First-principles data

Ta at the Σ3 (111)[1-10] symmetric tilt grain boundary in bcc Mo (substituting for Mo, 1.45 solute atoms per nm²) was studied in r2SCAN (remark: the solute's site lies off the boundary plane), where its min. Ta-Mo interatomic distance, d_min equals 2.71 Å, its net atomic charge of the Ta solute from Bader analysis equals 0.67 e and its Δδ_n (normal expansion, relative to clean GB) equals 0.01 Å.